Calculated properties

## Rb2LiAs (rubidium lithium arsenide) (space group Cmcm, No. 63)
r²SCAN results
remark: doubtful
hole effective mass mh* harmonically averaged over directions: 3.012 m_0

## Mg2Ge2Sb3As (space group C2, No. 5)
mBEEF results
hole effective mass mh* harmonically averaged over directions: 0.141 m_0

## FrLi2As (francium lithium arsenide) (space group Pmmn, No. 59)
BLYP results
remark: doubtful: the gap is so narrow that the bands may be inverted
hole effective mass mh* harmonically averaged over directions: 0.294 m_0

## AgBC4P4 (space group P-43m)
DFT-LDA results
remark: doubtful
hole effective mass mh* harmonically averaged over directions: 2.200 m_0

## SnGeSi2O8 (space group P1, No. 1)
r²SCAN results
remark: doubtful
hole effective mass mh* harmonically averaged over directions: 4.460 m_0

## SrCa2Te3 (space group P-3m1)
r²SCAN results
hole effective mass mh* harmonically averaged over directions: 0.361 m_0

## Na2SeS (space group P63mc, No. 186)
HSE results
hole effective mass mh* harmonically averaged over directions: 0.888 m_0
E_mix (ref. NaSe and NaS, both P63/mmc): 12.63 meV/atom

## Ba5SrTiO8 (space group Immm)
GGA-PBEsol results
remark: doubtful
hole effective mass mh* harmonically averaged over directions: 0.995 m_0

## ZrP2O6F2 (space group P-3m1, No. 164)
r2SCAN+D3(BJ) results
remark: doubtful
hole effective mass mh* harmonically averaged over directions: 2.202 m_0

## ThNAt (space group P4/nmm), sheet, 2 layers
r2SCAN+D3(BJ) results
hole effective mass mh* harmonically averaged over directions: 0.385 m_0

## BeCdSe2 (beryllium cadmium selenide) (space group Pmc21, No. 26)
GGA-PBEsol results
hole effective mass mh* harmonically averaged over directions: 0.360 m_0
shear modulus (VRH average): 26.93 GPa
polycrystalline Young's modulus (Hill): 70.69 GPa
νH: 0.312
isotropic aggregate VP: 4.314 km s⁻¹

## Au2BrI (space group P42cm, No. 101)
optB88-vdW results
hole effective mass mh* harmonically averaged over directions: 0.654 m_0
shear modulus (VRH average): 5.78 GPa
polycrystalline Young's modulus (Hill): 15.72 GPa
C11: 25.14 GPa
C12: 16.54 GPa

## Sr5N2S2 (space group C2/m, No. 12)
GLLB-SC results
remark: doubtful
hole effective mass mh* harmonically averaged over directions: 2.892 m_0

## SnBe2SiSb4 (space group I-4, No. 82)
HSE results
hole effective mass mh* harmonically averaged over directions: 0.163 m_0

## SnSiBi2Te6 (space group P31m, No. 157)
mBJ results
hole effective mass mh* harmonically averaged over directions: 0.428 m_0

## Ba6Au3As2P (space group Immm)
AM05 results
remark: doubtful
hole effective mass mh* harmonically averaged over directions: 0.295 m_0

## Bi3Sb3S2Te7 (space group P1), sheet, 2 layers
r2SCAN+D3(BJ) results
remark: doubtful: two programs disagree under rVV10
hole effective mass mh* harmonically averaged over directions: 1.000 m_0

## Ag3PO3 (space group R3c, No. 161)
r²SCAN results
hole effective mass mh* harmonically averaged over directions: 0.591 m_0

## SnSiO4 (space group F-43m, No. 216)
HSE results
remark: doubtful: the cell isn't fully relaxed
hole effective mass mh* harmonically averaged over directions: 3.101 m_0
E_mix (ref. SiO2 and SnO2, both Fd-3m): 14.85 meV/atom

## C3NH5Br (space group P-1, No. 2)
DFT-LDA results
remark: doubtful: it relaxed to a cell whose proportions differ from the given one's by over 8%
hole effective mass mh* harmonically averaged over directions: 1.657 m_0

## Ga2InTe2Se (space group Cm, No. 8), sheet, thickness 1 layer
PBEsol+D3 results
hole effective mass mh* harmonically averaged over directions: 0.447 m_0

## Be3HgS4 (beryllium mercury sulfide) (space group P-43m, No. 215)
LMBJ results
hole effective mass mh* harmonically averaged over directions: 0.574 m_0

## Ba3In2As2P2 (space group Cm)
r²SCAN results
hole effective mass mh* harmonically averaged over directions: 0.413 m_0
E_mix (ref. Ba3In2As4 and Ba3In2P4, both C2/m): 2.495 meV/atom

## TlLi2AsSe2S2 (space group Fmm2, No. 42)
HSE results
remark: doubtful
hole effective mass mh* harmonically averaged over directions: 0.473 m_0